Computed values

compound; space group; system; method; remark; hole effective mass (harmonic mean over directions) [m_e]
Sn2OF2; C2/m; -0.75% uniaxial strain along [001]; LDA; -; 0.774
ordered Si0.5Ge2.5N4; Pm, No. 6; -0.5% axial strain in the [010] direction; PBEsol; doubtful; 4.746
BaPb3Al2Ta2O12; I4mm, No. 107; -; PBEsol; doubtful; 0.899
CsKGe2Br6; Pm, No. 6; -1% axial strain in the [100] direction; rev-vdW-DF2; doubtful; 2.442